Calculated properties

crystal  symmetry  functional  mean atomic volume [A^3/atom]
MgRuCuZn  Pmmm  WC  14
Cu₂CoAl₄  P4/mmm  DFT (PBEsol)  14